{"compound": "Ir5Co4", "space_group": "#139", "system": "(110) slab, 11.0 Å film", "method": "r2SCAN", "remark": "not the ground state", "workfunction [eV]": 4.91}
{"compound": "CdZn3S4", "space_group": "#160", "system": "(11-20) slab, 3.9 Å film", "method": "HSE06", "conduction band minimum below the vacuum level [eV]": 3.09}
{"compound": "TaNb2MoCo12", "space_group": "I4mm", "system": "neutral Mo-on-Co antisite (site 3 of 4), 32-atom cell", "method": "r2SCAN", "average nearest-neighbor outward relaxation at the defect site [Å]": 0.054, "displacement d_max of the most displaced host atom [Å]": 0.106}
{"compound": "SbSeO", "space_group": "#5", "system": "2D slab, 4 layers", "method": "HSE06+D3(BJ)", "conduction band minimum below the vacuum level [eV]": 3.59}
{"compound": "FeNi2", "space_group": "#63", "system": "(001) slab, 8.7 Å film", "method": "EAM (force field)", "specific surface energy [J m-2]": 1.84}
{"compound": "Sr2LaAg6", "space_group": "#191", "method": "PBEsol", "E_f [eV atom⁻¹]": -0.24}
{"compound": "CoCuAl", "space_group": "#11", "system": "(100) slab, 15.4 Å film", "method": "HSE03", "N(E) within ~0.2 eV of E_F [states/eV per atom]": 0.298, "spin polarisation of the electronic states near the Fermi level [%]": -14.93, "max. atomic spin moment m_s [Bohr magnetons]": 1.948}
{"compound": "hexagonal perovskite Ba5Ta4O15", "system": "point defect As(O) (site 3 of 3), 1 in 15", "method": "PBEsol", "calculated width of the largest electronic gap close to E_F [eV]": 0.374, "calculated HOMO-LUMO energy gap ΔE_HL [eV]": 0.000, "lab value": "undoped Ba5Ta4O15 (layered perovskite type, P-3m1): band gap 3.9 eV (powder)"}
{"compound": "Mg3Y3IrZn2", "space_group": "P31m", "system": "neutral Zn vacancy, 27-atom cell", "method": "r2SCAN", "N(E) within ~0.4 eV of E_F [states/eV per atom]": 0.836}
{"compound": "BaAg2GaSn", "space_group": "P4/nmm", "system": "(100) surface, 11.8 Å film", "method": "vdW-DF3-opt2", "workfunction [eV]": 3.77}
{"compound": "tetragonal MnN", "system": "point defect Mg(Mn), 1 in 16", "method": "r2SCAN", "substitution energy E_sub [eV]": -0.96}
{"compound": "MnFe2Al3", "space_group": "#123", "system": "(101) slab, 10.8 Å film", "method": "rev-vdW-DF2", "N(E) within ~0.2 eV of E_F [states/eV per atom]": 0.742, "spin polarisation of the electronic states near the Fermi level [%]": -6.09, "max. atomic spin moment m_s [Bohr magnetons]": 2.474}
{"compound": "In3Ga3PAs5", "space_group": "#6", "system": "point defect Sn(In) (next to 2 As and 2 P), 1 in 6", "method": "r2SCAN", "a [Å]": 5.885, "b [Å]": 4.156, "unit-cell edge length c [Å]": 12.46, "⟨d⟩ from the doped site to its 4 NNs [Å]": 2.640, "relative change in mean atomic volume [%]": 1.413}
{"compound": "Hf2SeTe3", "space_group": "#6", "system": "2D slab, 1 layer", "method": "r2SCAN+D3(BJ)", "E_f [eV atom⁻¹]": -1.03}
{"compound": "BeCdSn2P4", "space_group": "I-4", "method": "PBEsol", "remark": "doubtful", "average electron effective mass [m_0]": 0.12}
{"compound": "UB2O6", "space_group": "C2", "system": "sheet, 1 layer", "method": "r2SCAN+D4", "calculated bandgap energy [eV]": 2.89}
{"compound": "Pd3Cu2In", "space_group": "#65", "system": "(010) slab, 18.5 Å film", "method": "r2SCAN", "average nearest-neighbor distance ⟨d_NN⟩ [Å]": 2.600, "height difference between the highest and lowest nuclei in the film [Å]": 16.91, "minimum nearest-neighbour distance [Å]": 2.547}
{"compound": "SrAu2SnS4", "space_group": "I222", "method": "HSE06", "average electron effective mass [m_0]": 0.39}
{"compound": "SrAl2Ge2O8", "space_group": "#147", "system": "(10-11) slab, 11.9 Å film", "method": "HSE06", "conduction band minimum below the vacuum level [eV]": 3.27}
{"compound": "Ta2RhAl3", "space_group": "#194", "method": "LDA", "N(E) within ~0.4 eV of E_F [states/eV per atom]": 0.604}
{"compound": "SrCaPd2Ga4Si2", "space_group": "C2", "method": "HISS", "calculated bandgap energy [eV]": 0.00}
{"compound": "Ca2Rh3As", "space_group": "#166", "system": "point defect B(i)⁰, 24-atom cell, from the pure elements", "method": "PBEsol", "energy of formation [eV]": 1.48}
{"compound": "Mo3Co3Al2", "space_group": "#155", "system": "point defect Pb(Al), 1 in 8", "method": "PBEsol", "substitution energy E_sub [eV]": 2.27}
{"compound": "Ti3ZnAl2", "space_group": "#123", "method": "PET-OMat-S (machine-learned potential)", "elastic tensor component C44 [GPa]": 103.2, "Poisson's ratio (Hill)": 0.279, "aggregate compressional wave velocity V_P [km/s]": 6.271, "S-wave velocity of the polycrystalline material [km/s]": 3.470, "Debye temperature from elastic constants [K]": 456.9}
{"compound": "Pb2Cd2S3Te", "space_group": "#6", "system": "point defect V(Cd)⁰ (next to 3 S and 1 Te), 32-atom cell, from the pure elements", "method": "PBEsol", "remark": "doubtful", "energy of formation [eV]": 2.15}
{"compound": "Co2NiAg", "space_group": "#139", "system": "point defect Pb(Ag), 1 in 9", "method": "PBEsol", "remark": "doubtful", "total spin moment m_s of the cell [Bohr magnetons]": 34.49}
{"compound": "La2Cu4Ge3As", "space_group": "P4mm", "system": "Bi substituting for Ge (site 1 of 3), 1 in 9", "method": "PBEsol", "N(E) within ~0.4 eV of E_F [states/eV per atom]": 0.315}
{"compound": "TiSnS4", "space_group": "#14", "system": "(001) slab, 9.1 Å film", "method": "r2SCAN", "specific surface energy [J m-2]": -0.14}
{"compound": "TaRuSi", "space_group": "#11", "method": "r2SCAN", "minimum nearest-neighbour distance [Å]": 2.386}
{"compound": "Au2InSn", "space_group": "#160", "system": "(11-20) slab, 5.9 Å film", "method": "HSE06", "remark": "doubtful", "N(E) within ~0.2 eV of E_F [states/eV per atom]": 0.318}
{"compound": "AuCu2Ag", "space_group": "#123", "method": "MACE-MPA-0 (machine-learned potential)", "remark": "doubtful: the cell and its end members may not have kept one structure", "mixing energy relative to AuCu3 and AuAg3 in the Pm-3m structure [meV/atom]": 50.80}
{"compound": "CoAuSn4", "space_group": "#123", "method": "PBEsol+DMFT", "largest lasting magnetic moment of any d shell in the paramagnetic regime [Bohr magnetons]": 0.144, "largest unscreened (instantaneous) d-shell local moment [Bohr magnetons]": 1.362, "quasiparticle mass renormalisation": 1.198}